First-principles data

Compound & Symmetry & System & Method & Remark & Result \\
\hline
the reaction Si2H6* → 2 SiH3* on Ru(0001) precovered with 11.8 Si per nm² & - & 1.02 nm² cell & rev-vdW-DF2 & the layer has a lower arrangement that the search missed; a lower path, on which other bonds change too, may exist & breaking Si–Si bond length in the transition state 2.48 angstrom; rigid-slab imaginary frequency at the first-order saddle point, given as a positive number 194 cm-1; Q$_{ads}$^TS (Bader, net) 0.01 e; ΔE$_{ZPE}$‡ for the forward reaction -0.03 eV \\
clean (111) surface of aluminum & - & Cl atom (bonded to Al, and to Al of the surface; one of 2 alike) of intact adsorbed AlCl3, coverage 0.91 per nm² & PBEsol ΔSCF on r2SCAN+rVV10 geometries & its lab check passed, but had no case like this & Cl 2p3/2 XPS peak position on a Fermi-referenced binding-energy scale calibrated with one measured line 199.24 eV \\
reaction AlF$_{3}$(g) + Si$_{2}$H$_{6}$(g) → Al(SiH$_{3}$)F$_{2}$(g) + SiH$_{3}$F(g) & - & - & PW6B95-D3(BJ)//ωB97X-D3(BJ) & not checked against measurements & molar reaction enthalpy Δ$_{r}$H at T = 298 K 34.4 kJ/mol \\
a free-standing (100) film of 6 cation layers cut from polar orthorhombic (Pca21) ZrO2 & - & polar axis c, 2×1 cell, bare & one-shot HSE06 on r2SCAN+rVV10 orbitals and geometries & not checked against measurements; the k-mesh can miss a band edge & depth of the bulk conduction band minimum below the mean vacuum level of the two faces 2.92 eV \\
isolated neutral He–Hf diatomic system & - & lowest electronic state found, spin-unrestricted & scalar-relativistic r2SCAN & - & expectation value of the total spin-squared operator S² at r = 1.4 Å 2.02; expectation value of the total spin-squared operator S² at r = 1.5 Å 2.03; expectation value of the total spin-squared operator S² at r = 1.6 Å 2.05; expectation value of the total spin-squared operator S² at r = 1.8 Å 2.07; expectation value of the total spin-squared operator S² at r = 2 Å 2.09; expectation value of the total spin-squared operator S² at r = 2.2 Å 2.11 \\
bare tungsten(110) & - & reaction SiMe2(C2H4CF3)(NMe2) → C7H15F3NSi* + H* (by C-H scission; SiMe2(C2H4CF3)(NMe2) = (dimethylamino)dimethyl(3,3,3-trifluoropropyl)silane), 1.13 nm² cell & r2SCAN+rVV10 & - & C–H separation at the saddle point for the bond that breaks 1.38 angstrom; lower bound on the saddle-point imaginary frequency 933 cm-1; ΔZPE‡ relative to the separated reactants -0.14 eV \\
F on O's site in amorphous Ga2O3 & - & at an O site originally bonded to Ga at 1.82 Å, Ga at 1.87 Å, Ga at 2.16 Å & HSE06 & a learned potential made the glass; not checked against measurements; one site in one model & ΔE$_{rxn}$ of O vacancy filling (½F$_{2}$ reference, charge 0 → +1, E$_{F}$ = E$_{C}$, negative when favored) -3.70 eV; ΔE$_{rxn}$ of O vacancy filling (½F$_{2}$ reference, charge +2 → +1, E$_{F}$ = E$_{C}$, negative when favored) -5.03 eV \\
aqueous equilibrium [Al(C2O4)2(H2O)2]⁻ + C2O4²⁻ ⇌ [Al(C2O4)3]³⁻ + 2 H2O & - & ligand, in any protonation state: oxalate & PBE0-D3(BJ)/SMD//B3LYP-D4 with 12 explicit outer waters & the same calculation in ωB97M-V/SMD missed its lab check; the method's mean absolute error on like measurements is 2.2 log units & base-10 logarithm of the binding constant K at 25 °C 3.3 \\
BF adsorbed on Mo(321) precovered with 23.4 B per nm² & - & 1.11 nm² cell & rev-vdW-DF2 & the layer has a lower arrangement that the search missed & net Bader charge of the adsorbate 0.07 e; ΔΦ$_{ads}$ 0.22 eV; highest unscaled harmonic adsorbate frequency ω$_{max}$ 1194 cm-1 \\
gas-phase reaction RhF3 + SiH4 → RhHF2 + SiH3F & - & - & CCSD(T)//ωB97M-V & not checked against measurements; the program warned about an electronic state; a large T1 diagnostic; the reactants first form a complex; oxidative addition wasn't searched & ΔH‡ (298 K), one step, relative to separated reactants -65.6 kJ/mol \\
180° wall between polar domains on the (10-10) plane of wurtzite AlN & - & the zigzag inversion boundary IDB*, at +5% biaxial strain across the polar axis & HSE06 on r2SCAN+rVV10 geometries & not checked against measurements; small changes of the gap are unreliable & computed band gap E$_{g}$ (of a single domain, on the supercell's k-mesh) 4.60 eV; computed band gap E$_{g}$ (with the walls, on the supercell's k-mesh) 4.51 eV; valence-band offset relative to a single domain 0.06 eV; conduction band offset relative to a single domain -0.03 eV \\
tetragonal barium titanate & P4mm, #99 & substitutional cobalt impurity at the titanium site (Co$_\text{Ti}$), in the growth that favours it most, with chemical potentials relative to the elements of -1.57 eV for Co and -8.32 eV for Ti & r2SCAN with HSE06 band edges & the perfect host is probably unstable at 0 K; not checked against measurements & formation energy in the -3 charge state with the Fermi level at the valence band maximum 6.94 eV; formation energy for E$_{F}$ in the middle of the band gap 0.58 eV \\
amorphous Si3N4 with 4.3 NH2 and 4.3 NH per nm² & - & reaction N-H* + MoCl5 → N-MoCl4* + HCl at a full inhibitor layer of HCOOH (bound by HCOOH + NH2* → CHO2* + NH3; 4.3 per nm²), less one molecule per cell,, 1.16 nm² cell & optB88-vdW//r2SCAN+rVV10 & not checked against measurements; its edge-sharing tetrahedra may be unusually reactive; one patch of a glass that a learned potential made; the slab has a lower form & transition-state level, with the zero of energy at the separated reactants -0.05 eV; ΔE‡ (from the adsorbed state) 1.29 eV; TS energy on the inhibited surface relative to that on the uninhibited surface, each at its best site 0.97 eV; adsorbed-product state energy with respect to the isolated reactants -1.35 eV; reaction energy to the fully separated products, referenced to the separated reactants -0.90 eV \\
C$_{2}$H$_{4}$ adsorbed on H-terminated Si(100)-(2×1) with one H per dimer atom & - & coverage 0.85 per nm², intact & RPBE-D3//r2SCAN+rVV10 & not checked against measurements; at best metastable, as a reacted form is lower in r2SCAN+rVV10 & adsorption energy, negative when adsorption is favourable -0.17 eV \\
Al segregant at the N-terminated Mo(110)/TiN(111) coincidence interface & - & one solute atom per 0.98 nm², matched at 14:13 surface cells, rotated by 0.8°, TiN strained by 0.2% and -2.7% & PBEsol & the same calculation in r2SCAN missed its lab check; an idealized interface, with no sites tried inside the TiN; the fracture surfaces are metastable & Rice-Wang strengthening energy per solute atom (positive = strengthening, negative = embrittling), solute remaining on the TiN surface -2.00 eV \\
anosovite-type tantalum(V) nitride & - & interstitial molybdenum (Mo$_\text{i}$), with chemical potentials relative to the elements of -0.08 eV for Mo & r2SCAN with HSE06 band edges & a lower state may be missing; not checked against measurements & formation energy in the +3 charge state with the Fermi level at the valence band maximum -3.39 eV; formation energy in the +2 charge state with the Fermi level at the valence band maximum -1.99 eV; formation energy in the +1 charge state with the Fermi level at the valence band maximum -0.09 eV; formation energy in the 0 charge state with the Fermi level at the valence band maximum 1.77 eV \\